Formula & Symmetry & System & Functional & Remark & Result \\
\hline
clean NiAl(110) & - & surface Al atom (bonded to 6 Ni and 2 Al, and to Cl of the adsorbate; 0.2 Å above the adsorbate-free surface's top heavy atom; one of 4 alike) beside intact adsorbed MoCl5, at a coverage of 1.08/nm² & r2SCAN ΔSCF on r2SCAN+rVV10 geometries & its lab check passed, but had no case like this; may be in another magnetic state; its calibration, in a metal, may not carry over & E$_B$(Al 2p3/2) (E$_F$ = 0, calibrated to one experimental line) 72.04 eV \\
third transition state in the aqueous cleavage of the In-O bond of [In(OH)3-OSi(OH)3]⁻ (a cluster model of a silicate of In) by H2O2 (keeping its O-O bond) & - & 3 further explicit waters, etchant at 1 mol/L, a path on which the metal first binds the new group; at this point: In-O breaks & ωB97M-V/SMD//B3LYP-D4 & - & Wiberg bond order (WBO) of the indium–oxygen bond to the leaving group 0.07; IAO charge on the central In atom 1.57 e; IAO charge q(O) of the leaving atom -0.92 e \\
polar orthorhombic (Pca21) HfO2 with Sc on 6.25% of the cation sites and F on 3.12% of the anion sites & - & stress-free, one quasi-random Hf30Sc2O62F2 cell, single domain, axis 1 the long one and 3 along the polarization as counted from fluorite & r2SCAN+rVV10 & - & e33^clamped-ion 0.59 C/m2; internal-strain term of e33 -1.89 C/m2; clamped-ion elastic constant C33 446 GPa \\
the gas-phase dissociative ionization e⁻ + SiH2(NCO) → SiH(NCO)⁺ + H + 2 e⁻ & - & - & PBE0-D3(BJ)//ωB97X-D3(BJ) & not checked against measurements & thermodynamic threshold (T = 0 K) 11.28 eV \\
fluorosilicate glass (SiOF) with 7% F (modelled as Si36F8O68) & - & one triplet O2 molecule, at one cell's bottleneck, in a ring of 11 Si and 11 O atoms, centred 2.22 Å from the nearest atom of the undisturbed glass, closest contact O to O 2.60 Å & r2SCAN on r2SCAN+rVV10 geometries & not checked against measurements; the glass is a bond-switching model; the search can miss sites where the gas takes an electron or reacts & overall permeation barrier along the optimal minimum-energy path (MEP) through the glass, referenced to the isolated gas species 0.52 eV; diffusion barrier (highest point on the lowest-barrier path through the glass, relative to the lowest-energy site) 0.62 eV \\
amorphous In-Ga-Zn oxide (In:Ga:Zn = 2:1:1) & - & O atom (bonded to 3 In at 2.07 to 2.17 Å), defect-free, quenched sample 2 & HSE06 on r2SCAN geometries & such values missed their lab check; a learned potential made the glass & ¹⁷O quadrupolar coupling constant C_Q 4.35 MHz \\
isolated neutral N–S atom pair & - & spin treatment: unrestricted, state: lowest found & scalar-relativistic r2SCAN & - & ⟨S²⟩ at 0.8 Å 0.76; ⟨S²⟩ at 0.9 Å 0.75; ⟨S²⟩ at 1 Å 0.75; ⟨S²⟩ at 1.1 Å 0.76; ⟨S²⟩ at 1.2 Å 0.76; ⟨S²⟩ at 1.3 Å 0.76 \\
a-Si$_3$N$_4$ surface bearing 4.3 NH$_2$ groups and 4.3 NH groups per nm² & - & reaction N-H* + Ru(tmm)(CO)3 → N-Ru(CO)3(tmm·H)* (Ru(tmm)(CO)3 = tricarbonyl(trimethylenemethane)ruthenium) at a full inhibitor layer of butanoic acid (bound by nPrCOOH + NH2* → C4H7O2* + NH3; 4.3 per nm²), simulation cell cross-section 1.16 nm² & rev-vdW-DF2//r2SCAN+rVV10 & not checked against measurements; its edge-sharing tetrahedra may be unusually reactive; one patch of a glass that a learned potential made; the slab has a lower form & ΔE$_r$ for forming the adsorbed products from the non-interacting reactants 1.95 eV \\
amorphous Al$_2$O$_3$ with 7.2×10¹⁴ OH/cm² & - & trimethylaluminium adsorbed on a full inhibitor layer of bis(dimethylamino)dimethylsilane (bound by SiMe2(NMe2)2 + H* → SiC4H12N* + C2H7N; 1.8 per nm²), less one molecule per cell,, simulation cell cross-section 1.11 nm² & HSE06-D3(BJ)//r2SCAN+rVV10 & not checked against measurements; includes a rearrangement of the surface; one patch of a glass that a learned potential made; the slab has a lower form & energy change on adsorption of the intact molecule (negative if bound) -1.85 eV \\
(Si, Sn)-codoped t-ZrO$_2$ (P42/nmc) with dopants on 6.25% and 6.25% of cation sites, respectively & - & 0 GPa, Zr$_{28}$Si$_2$Sn$_2$O$_{64}$ quasirandom supercell, single configuration & r2SCAN & not checked against measurements; the tetragonal cell is distorted, and is tetragonal only on average; the cell is held, and may deform if free & orientationally averaged ε$_∞$ 4.89 \\
gas-phase dissociative ionization e⁻ + CoCp(CO)(PH3) → CoCp(CO)⁺ + PH3 + 2 e⁻ & - & - & PBE0-D3(BJ)//ωB97X-D3(BJ) & not checked against measurements; the double hybrid and the other functionals disagree; a ground state's spin is unsure & thermodynamic threshold (T = 0 K) 8.09 eV \\
amorphous HfO2 with 6.7 OH per nm² & - & reaction O-H* + HfCl4 → O-HfCl3* + HCl at a full inhibitor layer of iodoethane (bound by EtI → C2H5* + I*; 1.7 per nm²), 1.19 nm² cell, gas at 10 Pa & transition-state theory on HSE06-D3(BJ)//r2SCAN+rVV10 & not checked against measurements; one patch of a glass that a learned potential made; with estimated vibrations & Arrhenius activation energy of the surface reaction starting from the adsorbed state at 250 °C 1.27 eV; decadic logarithm of the rate coefficient in s⁻¹ for reaction out of the adsorbed state at 250 °C 0.8; lg(k$_{rev}$/s⁻¹), T = 250 °C 9.4; log10 of the reactive uptake coefficient at 250 °C -0.1 \\
ferroelectric lithium tantalate & R3c & chlorine interstitial & r2SCAN with HSE06 band edges & a lower state may be missing; a charge may not be stable; the host's gap is unsure; the guest may have taken a host atom's site & (+3/+2) level relative to the valence band maximum 1.88 eV; (+3/+2) level's depth below the conduction band minimum 3.56 eV; (+2/+1) level relative to the valence band maximum 1.92 eV; (+2/+1) level's depth below the conduction band minimum 3.52 eV \\
amorphous In2O3 & - & O atom (bonded to 4 In; 2.91 Å from the defect) at an O vacancy (charge 0; the missing O was bonded to 3 In; nearest metals In at 1.5 Å, In at 2.0 Å, In at 2.3 Å, In at 3.4 Å and In at 3.6 Å) & LAK on r2SCAN geometries & such values missed their lab check; a learned potential made the glass; it may ionize in a larger cell & ¹⁷O quadrupolar coupling constant C_Q 4.12 MHz \\
Si-site Mg in free-standing MoSi$_2$N$_4$ single layer & - & - & r2SCAN+rVV10 + SOC & an unsure charge correction; such values missed their lab check & (-1/-2) level relative to the valence band maximum 1.17 eV; (-1/-2) level's depth below the conduction band minimum 0.73 eV; (-1/-2) charge transition level relative to the vacuum level -4.31 eV \\
P at the symmetric Σ11 (113)[1-10] tilt GB in face-centered cubic Cu & - & solute in place of Cu, solute density per area 4.72 nm⁻² & PBEsol + Landauer transport & the same calculation in r2SCAN missed its lab check on pure metals' clean boundaries; may not be converged & change in specific resistance relative to the clean grain boundary 0.362 fΩ m²; specific resistance (resistance × area) 0.427 fΩ m²; mean electron reflection probability 32.7 %; specific Landauer conductance (per unit area) 0.7650 ×10¹⁵ S/m² \\